Ba2BiUS6 (space group C2/m, no. 12) was studied in r2SCAN+rVV10, where its Ba 5p electron count per atom (filled states) equals 6.0, its occupied Ba 5p band center relative to the valence band maximum equals -12.46 eV, its Bi 6s electron count per atom (filled states) equals 1.9, its occupied Bi 6s band center relative to the valence band maximum equals -10.05 eV, its Bi 6p electron count per atom (filled states) equals 2.2 and its U 6d electron count per atom (filled states) equals 2.8.

WCoP2 (space group P6_3/mmc, no. 194) was studied in DFT-r2SCAN, where its bare conduction-electron plasma energy Ep equals 4.44 eV, its minimum Drude plasma frequency over polarization directions equals 4.03 eV, its lowest volume plasmon energy Ep equals 23.37 eV, its interband threshold energy Eib equals 0.70 eV, its solar absorptance αs (opaque) equals 50 % and its visible light transmittance of a 10 nm film equals 27 %.

Ta2NbO7F (space group Cmmm) was studied in r2SCAN shifted to the HSE06 gap, where its refractive index along the a axis at 589 nm equals 2.13, its index of refraction for b-polarized light (589 nm) equals 2.15 and its n (E ∥ c, λ = 589 nm) equals 2.58.

V3SIBr6 (space group Cm, no. 8) was studied in DFT-HSE06, where its max abs(m) in V atomic spheres equals 1.83 Bohr magnetons.

Within DFT-r2SCAN, Zr2B (space group Cmcm, no. 63) is found to have a bare conduction-electron plasma energy Ep of 4.11 eV, a minimum Drude plasma frequency over polarization directions of 2.47 eV, a lowest volume plasmon energy Ep of 18.10 eV, a plasmonic quality factor −ε1/ε2 at 633 nm of 0.19, a solar absorptance αs (opaque) of 41 % and a visible light transmittance of a 10 nm film of 32 %.

SnSbBS4 (space group P21) was studied in r2SCAN+rVV10, where its bulk elastic modulus equals 21 GPa.

Within DFT-r2SCAN, Ba4ZnIr2O10 (space group Cmc2_1, no. 36) is found to have a conduction-band effective mass of 41.00 m₀.

Within DFT-r2SCAN, LuGaO3 (space group P6_3cm, no. 185) is found to have an electron effective mass in the ab plane of 0.37 m₀ and an electron effective mass me* along the c direction of 0.41 m₀.

Within DFT-HSE06, NaCaFeAmO6 (space group F-43m) is found to have a max abs(m) in Fe atomic spheres of 3.82 Bohr magnetons, a max abs(m) in Am atomic spheres of 3.60 Bohr magnetons and a max abs(m) in O atomic spheres of 0.10 Bohr magnetons.

Cs3VO(CO3)(O2)2 (space group Cm) was studied in DFT-r2SCAN, where its average Bader charge of Cs equals 0.90 e, its average Bader charge of V equals 2.22 e, its average Bader charge of C equals 2.33 e and its average Bader charge of O equals -0.91 e.

Within DFT-r2SCAN, Rh4Pt4Sb (space group I4/mmm, no. 139) is found to have an imaginary part of the dielectric constant due to interband transitions at 0.5 eV of 129, an imaginary part of the dielectric constant due to interband transitions at 0.75 eV of 80, an imaginary part of the dielectric constant due to interband transitions at 1 eV of 50, an imaginary part of the dielectric constant due to interband transitions at 1.25 eV of 35, an imaginary part of the dielectric constant due to interband transitions at 1.5 eV of 29 and an imaginary part of the dielectric constant due to interband transitions at 2 eV of 26.

Within DFT-r2SCAN, ScHfRuIr (space group F-43m) is found to have a g(EF) of 0.20 per eV per atom.

Ba2Pd12Bi7 (space group P-3, no. 147) was studied in DFT-r2SCAN, where its atomic volume equals 22.2 Å³ per atom.

KTlCdSe2 (space group C2/m) was studied in r2SCAN+rVV10, where its ΔE_hull equals 25 meV atom⁻¹, its cohesive energy per atom equals 2.85 eV per atom, its theoretical density equals 5.47 g/cm³ and its E_form (SOC) equals -0.825 eV per atom.

Within r2SCAN + spin-orbit coupling, C10H14N4S2 (space group P2_1/c, no. 14) is found to have a spin splitting ΔEVB of 0.00 meV, a valence-band linear Rashba/Dresselhaus spin-splitting coefficient of 0.00 eV Å, a conduction-band spin splitting Δc of 0.00 meV and a conduction band spin splitting parameter αc of 0.00 eV Å.

Within DFT-r2SCAN, CuTi(PO4)2 (space group P1, no. 1) is found to have a relative change in magnetic moment per unit volumetric strain, (dM/M)/(dV/V) of 0.01 and an incompressibility K of 119 GPa.

Li2Ni3O6 (space group P-1, no. 2) was studied in r2SCAN+U, where its formation enthalpy equals -1.30 eV per atom.

Y3CoSn3 (space group C2/m, no. 12) was studied in DFT-r2SCAN, where its stiffness coefficient c46 equals 1.2 GPa.

Y3Re2O10 (space group C2/m, no. 12) was studied in DFT-r2SCAN, where its absolute local spin moment on Re including SOC equals 0.15 Bohr magnetons.

Pu3Sb (space group Pm-3m, no. 221) was studied in r2SCAN+rVV10, where its formation enthalpy equals -0.65 eV per atom.

BaAu2Se2 (space group I4_1/amd, no. 141) was studied in r2SCAN+rVV10 shifted to the HSE06 gap, where its real part of the refractive index at 589 nm with the electric field perpendicular to c equals 2.67 and its n (E ∥ c, λ = 589 nm) equals 2.88.

Ba2EuRuO6 (space group C2/m, no. 12) was studied in DFT-r2SCAN, where its ΔE_hull equals 0.0 meV atom⁻¹, its cohesive energy per atom equals 5.51 eV per atom and its theoretical density equals 6.94 g/cm³.

Within DFT-r2SCAN, BaCa2Zn6 (space group P6/mmm, no. 191) is found to have a hyperbolic bandwidth of 0.00 eV and an interband ε2 averaged over 800–2500 nm of 35.

Within DFT-r2SCAN, LaCrAl11 (space group C2/m, no. 12) is found to have a stiffness coefficient c11 of 151 GPa, a stiffness coefficient c12 of 46.6 GPa, a stiffness coefficient c13 of 55.2 GPa, a stiffness coefficient c22 of 162 GPa, a stiffness coefficient c23 of 61.0 GPa and a stiffness coefficient c33 of 119 GPa.

Within r2SCAN+rVV10, Na3CePr2S6 (space group C2/m, no. 12) is found to have a formation enthalpy of -2.07 eV per atom.

ScPt2Sn (space group Pmmn, no. 59) was studied in DFT-r2SCAN, where its imaginary part of the dielectric constant due to interband transitions at 3 eV equals 14 and its imaginary part of the dielectric constant due to interband transitions at 5 eV equals 9.9.

Within DFT-r2SCAN, FeCu4 (space group R-3m, no. 166) is found to have a formation enthalpy of 0.07 eV per atom.

caesium pentafluorotellurate(IV) (space group Pnma, no. 62) was studied in r2SCAN + spin-orbit coupling, where its r2SCAN+SOC band gap equals 5.41 eV.

Within DFT-r2SCAN, Ca3Au4 (space group R-3, no. 148) is found to have an Au 5d electron count per atom (filled states) of 9.8 and a centroid of the occupied Au 5d PDOS (EF = 0) of -4.72 eV.

C12H12N8NiO (space group P-1, no. 2) was studied in r2SCAN+rVV10, where its magnetization M equals 0.03 μB per atom.

Within DFT-r2SCAN, Y4RuZn (space group C2/c, no. 15) is found to have a magnetization of 0.017 T and a spin polarization ratio at the Fermi level of 5 %.

LaMg2Ir (space group Cmcm, no. 63) was studied in DFT-r2SCAN, where its G equals 25.7 GPa, its E equals 67.8 GPa, its transverse contraction ratio equals 0.32, its theoretical density equals 6.86 g/cm³, its incompressibility K equals 61.9 GPa and its universal anisotropy equals 1.6.